Calculated properties

formula & symmetry & case & functional & remark & result \\
\hline
water-solvated [Zr(O2)2(H2O)4] complex & - & dodecahedral, singlet, ligand bound by 4 O; ligand, in any protonation state: peroxide & ωB97M-V/SMD//B3LYP-D4 with 12 explicit outer waters & - & summed IAO partial charge of the outer waters 0.10 e \\
NaAlGe & P4/nmm & r2SCAN structure & r²SCAN & - & areal ballistic conductance for transport normal to the (001) plane 0.0170 ×10¹⁵ S/m²; areal ballistic conductance for transport normal to the (100) plane 0.0844 ×10¹⁵ S/m²; areal ballistic conductance for transport normal to the (110) plane 0.0938 ×10¹⁵ S/m²; areal ballistic conductance for transport normal to the (101) plane 0.0757 ×10¹⁵ S/m²; areal ballistic conductance for transport normal to the (111) plane 0.0876 ×10¹⁵ S/m² \\
one Sn atom on free-standing monolayer 1H-WSe2 with O in place of one Se of the upper face & - & - & r2SCAN+rVV10 & this method missed its lab check & E_bind at the most favourable binding site, free-atom reference, positive when bound 1.15 eV; penetration transition-state energy vs. free atom 3.82 eV; energy change on moving one Sn atom from the bulk to its most stable site 2.24 eV; energy at the through-sheet saddle point with respect to bulk tin 7.21 eV; lowest-energy-site energy with respect to an adatom on the pristine monolayer -0.16 eV; E_TS for penetration vs. adatom on the pristine sheet 4.80 eV \\
chlorine substituting for oxygen in amorphous InGaZnO4 with a low density of 5.53 g/cm³ & - & original site bonds O–Ga 1.85 Å, O–Zn 1.93 Å, O–In 2.14 Å, E_F = E_CBM, chemical potentials from ½Cl2 and ½O2 & HSE06 (relaxed in HSE06) & a learned potential made the glass; not checked against measurements; one site in one model; includes a lasting rearrangement of the glass & formation energy at charge +1 1.14 eV \\
amorphous oxide with a metal composition of In:Ga:Zn = 5:1:6 & - & In atom (neighbours O at 2.09, 2.19, 2.26 and 2.30 Å; nearest metal Zn at 2.90 Å; 1.79 Å from the defect) with the most spin in its sphere at an O vacancy holding one H (charge 0; as H on metal; the missing O was bonded to 2 In and 2 Zn; nearest metals In at 1.8 Å, In at 2.0 Å, In at 2.5 Å, Zn at 2.5 Å and Zn at 2.8 Å) & HSE06 on r2SCAN geometries & a learned potential made the glass; it may ionize in a larger cell; this form is never the stable one in HSE06 & s contribution to the local spin moment in the PAW sphere 0.101 electrons; atomic p spin population (PAW sphere) 0.056 electrons; d spin density integrated over the atom's PAW sphere 0.011 electrons \\
reaction ZnH(SiH3)(g) + e⁻ → Zn(SiH3)⁺(g) + H⁻(g) + e⁻ & - & - & ωB97M-V//ωB97X-D3(BJ) & not checked against measurements & minimum energy thermochemically required for the reaction at 0 K 9.29 eV \\
0.25 ML O(hcp)/Ru(0001)-(2×2) & - & C atom (bonded to H, N and 2 C; one of 2 alike) of intact adsorbed SiH3(NiPr2), adsorbed at a surface density of 0.99 × 10¹⁴ per cm² & r2SCAN ΔSCF on r2SCAN+rVV10 geometries & not checked against measurements; at best metastable, as a reacted form is lower & initial-state part of the C 1s shift (relative to C bonded to H, N and 2 C in gaseous SiH3(NiPr2), after adding the adsorbate-free surface's work function) 0.92 eV \\
interstitial O in amorphous In-Ga-Zn oxide (In:Ga:Zn = 1:2:1) & - & at a site where it rests at charge 0 as a peroxide ion, with O bonded to Zn at 2.08 Å, Ga at 2.17 Å, In at 2.22 Å, and O bonded to Ga at 2.12 Å, In at 2.18 Å, Fermi level at the conduction band minimum, against ½O2 & r²SCAN & a learned potential made the glass; not checked against measurements, and a related check on crystals missed; one site in one model & formation energy at charge 0 1.03 eV; formation energy at charge -2 -1.19 eV \\
methylated a-SiO2 (SiOCH model) with 2.8 Si-CH3 and 1.4 OH per nm² & - & ethanethiol adsorbed, A = 1.45 nm² per cell & transition-state theory on ωB97M-V//r2SCAN+rVV10 & not checked against measurements; one patch of a glass that a learned potential made; the slab may have a lower form & Arrhenius activation energy E_a,des for desorption of the intact molecule, T = 250 °C 0.52 eV; log10[k_des,mol (s⁻¹)] at 150 °C 9.8; log10[k_des,mol (s⁻¹)] at 250 °C 11.0; log10[k_des,mol (s⁻¹)] at 350 °C 11.8; log10[k_des,mol (s⁻¹)] at 450 °C 12.4 \\
Al3Li & No. 221 & interstitial aluminum & r²SCAN & this method missed its lab check on diffusion in compounds; its lowest form is Al on Li's site plus Li interstitial & activation barrier for hopping 0.13 eV; activation energy for diffusion (formation + migration), stoichiometric crystal at 300 °C 2.49 eV; activation energy for migration, measured from the lowest-lying metastable configuration on the path 0.02 eV \\
diamond (C) & - & palladium at a substitutional site, charge state -1, 3 unpaired electrons, free-carrier scattering neglected, defect concentration 1 × 10²⁰ cm⁻³ & HSE06 (partly with r2SCAN force constants) + T-matrix and Boltzmann transport & the same calculation in r2SCAN missed its lab check on dopants that give free carriers; leaves out scattering by the defect's spin or reorientation; from a small supercell, whose images affect the defect strongly & relative reduction in κ_ph (300 K) 79 %; excess thermal resistivity at 300 K 1.4 m K/kW \\
adsorbate-free MgO(100) & - & etch step CH3F(g) → CH3 (on 1 O) + F (on 1 Mg) (CH3F breaking its C-F bond), simulation cell of 1.41 nm² & r2SCAN+rVV10 & - & outward dipole moment of the cell with the products adsorbed, relative to the unreacted surface -0.53 e Å \\